DFT results

SrTiO3 perovskite, (001) film clamped to the lattice of SrRuO3, space group P1, pseudocubic axes a ≤ b / LDA (remark: not checked against measurements; its symmetry isn't settled) / unit-cell edge length a: 3.864 angstrom / length of lattice vector b: 3.864 angstrom / lattice constant c: 3.842 angstrom / Vf.u.: 57.37 Å3 / mean metal–anion–metal bridging angle between octahedra: 170.8 degrees
cubic zinc-blende GaN with 16.7% of the cations substituted by Be and 16.7% by Sn, stress-free, one quasi-random Ga32Be8Sn8N48 cell / r2SCAN (remark: not checked against measurements) / unit-cell edge length a: 4.491 angstrom
TiO2 (rutile), (100) film clamped to the lattice of IrO2, space group Pnn2, the ideal rutile cell's axes / r2SCAN+rVV10 (remark: not checked against measurements) / unit-cell edge length a: 4.526 angstrom / length of lattice vector b: 4.474 angstrom / lattice constant c: 3.161 angstrom / Vf.u.: 32.00 Å3
calcium- and tin-codoped wurtzite AlN, with 4.17% and 4.17% of cation sites occupied, respectively, stress-free, one quasi-random Al44Ca2Sn2N48 cell / HSE06 (remark: not checked against measurements) / unit-cell edge length a: 3.148 angstrom / c: 5.025 angstrom
polar orthorhombic Hf0.5Zr0.5O2 (space group 29) with cation-site Y at 6.25% and compensating O vacancies on 1.56% of the O sublattice, (111) film at -3% biaxial strain, one quasi-random Hf15Zr15Y2O63 cell / r2SCAN (remark: not checked against measurements) / unit-cell edge length a: 5.202 angstrom / unit-cell dimension along the b axis: 5.022 angstrom / c: 5.077 angstrom
cubic zinc-blende GaN with 4.17% of the cations substituted by Zn and 2.08% by Ta, stress-free, one quasi-random Ga45Zn2TaN48 cell / PBEsol (remark: not checked against measurements) / unit-cell edge length a: 4.510 angstrom
rocksalt MgO with 3 Mg replaced by Be in a supercell of 16 formula units, lowest arrangement found, stress-free, space group Cm, pseudocubic axes a ≤ b ≤ c / PBEsol (remark: not checked against measurements) / unit-cell edge length a: 4.188 angstrom / length of lattice vector b: 4.192 angstrom / lattice constant c: 4.192 angstrom / Vf.u.: 18.40 Å3 / maximum angular distortion of the unit cell from 90°: 0.6 degrees
MgIn [No. 123] / RPBE / lattice parameter along the a axis: 3.321 angstrom / lattice constant c: 4.4415 angstrom; vs experiment: a = 3.24, c = 4.38 Å (β'', L10, approximate composition, stable below about 300 C)
wurtzite ZnO with Ca on 25% of the cation sites, (0001) film at 0% biaxial strain, one quasi-random Zn36Ca12O48 cell / PBEsol (remark: not checked against measurements) / unit-cell edge length a: 3.365 angstrom / c: 5.239 angstrom
wz-Zn0.67Mg0.33O with La and compensating vacancies on 8.33% and 4.17% of the cation lattice sites, respectively, stress-free, one quasi-random Zn26Mg16La4O48 cell / LDA (remark: not checked against measurements) / unit-cell edge length a: 3.240 angstrom / c: 5.166 angstrom
Al [Fm-3m], under a constant hydrostatic pressure of 8 GPa / r2SCAN / lattice parameter along the a axis: 3.892 angstrom; vs experiment: Al (fcc, Fm-3m) at ambient pressure: a = 4.05 Å (298 K, X-ray diffraction)
polar orthorhombic (Pca21) HfO2 with Al on 6.25% of the cation sites and V on 6.25% of the cation sites, stress-free, one quasi-random Hf28Al2V2O64 cell / LDA (remark: not checked against measurements) / unit-cell edge length a: 5.182 angstrom / unit-cell dimension along the b axis: 4.922 angstrom / c: 4.970 angstrom